Calculated properties

formula  case  method  remark  result
SiH2Cl2 adsorbed on Si-terminated NbSi2(10-12) precovered with 9.1 Cl per nm²  1.53 nm² cell  r2SCAN+rVV10//rev-vdW-DF2  the same calculation in rev-vdW-DF2 missed its lab check on clean surfaces; the surface itself rearranges; the layer rearranges into a lower form than its reference; an adsorbed state may be short-lived; it may split as it lands; the layer has a lower arrangement that the search missed; the search may have missed a lower arrangement of the layer; may include a further rebuilding of the surface  Ead (negative = bound) -0.37 eV
ZrCp(NMe2)3 adsorbed on Ge(100)-(2×1), with one H on each dimer atom  coverage 0.78 per nm², intact  r2SCAN+rVV10  not checked against measurements; at best metastable, as a reacted form is lower in r2SCAN+rVV10  energy of adsorption, negative when adsorption is favorable -0.71 eV
H2 adsorbed on Si(111), with one Cl on each top Si atom  coverage 0.87 per nm², intact  r2SCAN+rVV10  not checked against measurements  energy of adsorption, negative when adsorption is favorable -0.03 eV
ZrBr3 adsorbed on Al-terminated D023-ZrAl3(110)  -  RPBE//rev-vdW-DF2  the same calculation in rev-vdW-DF2 missed its lab check  Ead (negative = bound) -1.92 eV; formation energy referenced to solid Zr and gas-phase HBr and H2 -4.88 eV
C2H4 on F-functionalized α-cristobalite SiO2(101) (4.9 F per nm²)  associative (non-dissociative) adsorption at 0.61 nm⁻²  HSE06-D3//r2SCAN+rVV10  not checked against measurements  energy of adsorption, negative when adsorption is favorable -0.27 eV
Ir(acac)3 adsorbed on Ir(111) precovered with 3.7 NH per nm²  1.61 nm² cell, acac: acetylacetonate  RPBE//rev-vdW-DF2  the same calculation in rev-vdW-DF2 missed its lab check on clean surfaces; the layer has a lower arrangement that the search missed; the search may have missed a lower arrangement of the layer  Ead (negative = bound) 2.76 eV; E_ads − E_ads(clean surface), positive if weaker 1.23 eV
HCN adsorbate on Si-terminated Mo3Si(110) bearing 11.8 N atoms nm⁻²  surface cell area 1.35 nm²  rev-vdW-DF2  this method missed its lab check on clean surfaces; the surface itself rearranges; the layer rearranges into a higher form than its reference, and a lower one may exist; the layer has a lower arrangement that the search missed; may include a further rebuilding of the surface  Ead (negative = bound) -1.46 eV; E_ads − E_ads(clean surface), positive if weaker 0.09 eV
CH3 adsorbed on Ru(10-15) precovered with 5.9 C2H5 per nm²  1.35 nm² cell  r2SCAN+rVV10//rev-vdW-DF2  the same calculation in rev-vdW-DF2 missed its lab check on clean surfaces; the layer rearranges into a higher form than its reference, and a lower one may exist; the layer has a lower arrangement that the search missed; the search may have missed a lower arrangement of the layer  Ead (negative = bound) -1.71 eV; E_ads − E_ads(clean surface), positive if weaker 0.89 eV
Al(CH3CH(CH2)CH3)2(CH2CHCH2) adsorbed on Al-terminated NiAl(100)  -  optB88-vdW//rev-vdW-DF2  the same calculation in rev-vdW-DF2 missed its lab check  Ead (negative = bound) -3.18 eV; formation energy referenced to solid Al and gas-phase CH4 and H2 5.05 eV
OH adsorbed on bare IrO2(110)  coverage 0.83 per nm², intact  r2SCAN+rVV10  this method missed its lab check; the program warned about an electronic state; the thin slab distorts  energy of adsorption, negative when adsorption is favorable -3.47 eV
HCOOH* on Rh(111) at an EtCp precoverage of 1.9 nm⁻²  surface cell area 1.57 nm²  r2SCAN+rVV10//rev-vdW-DF2  the same calculation in rev-vdW-DF2 missed its lab check on clean surfaces; the slab's lower magnetic state isn't used  Ead (negative = bound) -0.83 eV
ZrCp(NMe2)3 adsorbed on a free monolayer of WSe2  associative (non-dissociative) adsorption at 0.66 nm⁻²  RPBE-D3//r2SCAN+rVV10  not checked against measurements  energy of adsorption, negative when adsorption is favorable -0.90 eV